Task: estimate the DFT-r2SCAN result for In4WO5 [P21/c].
Answer: density ρ 7.00 g/cm^3, ΔE vs. competing phases 37 meV per atom, E_coh per atom 4.70 eV/atom and Fermi-level density of states 0.12 per eV per atom

Task: estimate the DFT-r2SCAN result for ScLa₃Ge₃ [P2₁/c].
Answer: density ρ 5.83 g/cm^3, ΔE vs. competing phases 38 meV per atom, E_coh per atom 4.85 eV/atom and Fermi-level density of states 0.07 per eV per atom

Q: What does r2SCAN+U+rVV10 give for CoBiYO₆ [P1̄]?
A: The density ρ is 6.27 g/cm^3 and the ΔE vs. competing phases is 107 meV per atom.

Q: What does DFT-r2SCAN give for MgB3N3Se [P-3]?
A: The density ρ is 2.68 g/cm^3, the ΔE vs. competing phases is 25 meV per atom and the E_coh per atom is 6.03 eV/atom.

Task: estimate the DFT-r2SCAN result for SnBi₂S₅ [P2₁/m].
Answer: density ρ 5.59 g/cm^3, ΔE vs. competing phases 20 meV per atom and E_coh per atom 3.26 eV/atom

Task: estimate the HSE06+D3 result for Cu₂RuTi₈Te [C2/m].
Answer: density ρ 6.81 g/cm^3 and ΔE vs. competing phases 45 meV per atom

Task: estimate the DFT-r2SCAN result for IrTi₄N₃ [P6₃/mmc].
Answer: density ρ 8.11 g/cm^3, E_coh per atom 6.64 eV/atom and Fermi-level density of states 0.40 per eV per atom

Q: What does DFT-r2SCAN give for MoNb₂O₆ [P6₃/mcm]?
A: The density ρ is 6.06 g/cm^3, the ΔE vs. competing phases is 272 meV per atom, the E_coh per atom is 6.28 eV/atom and the Fermi-level density of states is 0.22 per eV per atom.

Task: estimate the r2SCAN+rVV10 result for Cr₂SiBi [C2/m].
Answer: density ρ 7.95 g/cm^3, ΔE vs. competing phases 107 meV per atom, E_coh per atom 3.77 eV/atom and Fermi-level density of states 0.49 per eV per atom

Task: estimate the r2SCAN+U result for Fe₂Co₃Ca₃O₁₂ [I4₁/acd].
Answer: density ρ 4.39 g/cm^3 and ΔE vs. competing phases 80 meV per atom

Task: estimate the r2SCAN+U result for TiScMnO₅ [P4mm].
Answer: density ρ 3.59 g/cm^3, ΔE vs. competing phases 256 meV per atom and Fermi-level density of states 0.27 per eV per atom

Task: estimate the r2SCAN+rVV10 result for Pd₂TaSe₄ [Pnma].
Answer: density ρ 8.04 g/cm^3, ΔE vs. competing phases 30 meV per atom, E_coh per atom 4.64 eV/atom and Fermi-level density of states 0.11 per eV per atom